DFT results

| crystal | symmetry | case | functional | magnetization M [μB per atom] |
|---|---|---|---|---|
| PdNi | R3̄m | - | PBEsol | 0.55 |
| Na₂CuF₄ | P2₁/c | - | LDA | 0.14 |
| K2RhF6 | - | (10-10) film, about 10 Å thick, with Na for the outermost K | r2SCAN | 0.11 |
| (100) Fe₂AlB₂ MAB phase surface | - | d_slab = 8.7 Å | PBEsol | 0.38 |